Computed values

PET-OMat-S (machine-learned potential) gives intermetallic Hf3FeRh2 (space group #123) a second-order elastic constant C44 of 57.82 GPa, a ν (Hill average) of 0.352, a vL (polycrystal) of 4.351 km s⁻¹, an aggregate shear-wave velocity VS of 2.079 km s⁻¹ and a θD from elastic constants of 272.1 K.
PET-OMAD-S (machine-learned potential) gives intermetallic MgLaPd4In2 (space group #166) a second-order elastic constant C44 of 22.26 GPa, a ν (Hill average) of 0.386, a vL (polycrystal) of 3.713 km s⁻¹, an aggregate shear-wave velocity VS of 1.603 km s⁻¹ and a θD from elastic constants of 201.8 K.
PET-OMat-S (machine-learned potential) predicts that V4InGaC2 (vanadium indium gallium carbide) (space group #187) has a second-order elastic constant C44 of 124.3 GPa, a ν (Hill average) of 0.211, a vL (polycrystal) of 6.646 km s⁻¹, an aggregate shear-wave velocity VS of 4.024 km s⁻¹ and a θD from elastic constants of 566.9 K.
PET-OMat-S (machine-learned potential) gives Ti3CrRu4 (space group P4/mmm) a second-order elastic constant C44 of 94.61 GPa, a ν (Hill average) of 0.282, a vL (polycrystal) of 6.265 km s⁻¹, an aggregate shear-wave velocity VS of 3.452 km s⁻¹ and a θD from elastic constants of 471.8 K.
PET-OMat-S (machine-learned potential) gives Zr4AuGe (zirconium gold germanide) (space group #124) a second-order elastic constant C44 of 51.64 GPa, a ν (Hill average) of 0.360, a vL (polycrystal) of 4.309 km s⁻¹, an aggregate shear-wave velocity VS of 2.012 km s⁻¹ and a θD from elastic constants of 245.3 K.
PET-OMat-S (machine-learned potential) gives AgCuSb (silver copper antimonide) (space group #129) a second-order elastic constant C44 of 15.42 GPa, a ν (Hill average) of 0.378, a vL (polycrystal) of 3.623 km s⁻¹, an aggregate shear-wave velocity VS of 1.603 km s⁻¹ and a θD from elastic constants of 201.6 K.
PET-OMat-S (machine-learned potential) gives Ag2MnSnBr6 (silver manganese tin bromide) (space group #148) a second-order elastic constant C44 of 8.01 GPa, a highest Γ-point phonon frequency of the simulation cell of 146.5 cm⁻¹, a ν (Hill average) of 0.362, a vL (polycrystal) of 2.776 km s⁻¹, an aggregate shear-wave velocity VS of 1.290 km s⁻¹ and a θD from elastic constants of 140.2 K.
SevenNet-0 (machine-learned potential) predicts that intermetallic AgCu5 (space group #123) has a second-order elastic constant C44 of 51.76 GPa, a ν (Hill average) of 0.377, a vL (polycrystal) of 4.363 km s⁻¹, an aggregate shear-wave velocity VS of 1.938 km s⁻¹ and a θD from elastic constants of 277.8 K.
SevenNet-0 (machine-learned potential) gives RbMgRhCl6 (rubidium magnesium rhodium chloride) (space group #149) a second-order elastic constant C44 of 6.29 GPa, a ν (Hill average) of 0.307, a vL (polycrystal) of 3.264 km s⁻¹, an aggregate shear-wave velocity VS of 1.724 km s⁻¹ and a θD from elastic constants of 187.1 K.
PET-OMAD-S (machine-learned potential) predicts that Sc2SbTe (space group #123) has a second-order elastic constant C44 of 24.23 GPa, a ν (Hill average) of 0.266, a vL (polycrystal) of 4.599 km s⁻¹, an aggregate shear-wave velocity VS of 2.595 km s⁻¹ and a θD from elastic constants of 296.4 K.
EAM (force field) predicts that intermetallic FeCo3Ni3 (space group #176) has a second-order elastic constant C44 of 53.72 GPa, a ν (Hill average) of 0.330, a vL (polycrystal) of 5.357 km s⁻¹, an aggregate shear-wave velocity VS of 2.701 km s⁻¹ and a θD from elastic constants of 404.3 K.
SevenNet-0 (machine-learned potential) predicts that intermetallic MgIr8 (space group #139) has a second-order elastic constant C44 of 88.17 GPa, a ν (Hill average) of 0.350, a vL (polycrystal) of 4.018 km s⁻¹, an aggregate shear-wave velocity VS of 1.927 km s⁻¹ and a θD from elastic constants of 262.4 K.
MACE-MPA-0 (machine-learned potential) predicts that SrAl2As2 (strontium aluminum arsenide) (space group #194) has a second-order elastic constant C44 of 44.66 GPa, a ν (Hill average) of 0.231, a vL (polycrystal) of 5.401 km s⁻¹, an aggregate shear-wave velocity VS of 3.193 km s⁻¹ and a θD from elastic constants of 360.9 K.
PET-OMAD-S (machine-learned potential) predicts that intermetallic CaAuBi2 (space group #139) has a second-order elastic constant C44 of 7.81 GPa, a ν (Hill average) of 0.396, a vL (polycrystal) of 2.549 km s⁻¹, an aggregate shear-wave velocity VS of 1.058 km s⁻¹ and a θD from elastic constants of 120.6 K.
PET-OMat-S (machine-learned potential) gives intermetallic Y4Zn3Ga (space group #166) a second-order elastic constant C44 of 30.66 GPa, a highest Γ-point phonon frequency of the simulation cell of 154.2 cm⁻¹, a ν (Hill average) of 0.250, a vL (polycrystal) of 4.301 km s⁻¹, an aggregate shear-wave velocity VS of 2.482 km s⁻¹ and a θD from elastic constants of 288.9 K.
HSE06 hybrid DFT gives Lu6IrO12 (lutetium iridium oxide) (space group #148) a second-order elastic constant C44 of 83.35 GPa, a maximum site-projected spin moment of 1.495 Bohr magnetons, a ν (Hill average) of 0.306, a vL (polycrystal) of 5.124 km s⁻¹, an aggregate shear-wave velocity VS of 2.708 km s⁻¹ and a θD from elastic constants of 385.0 K.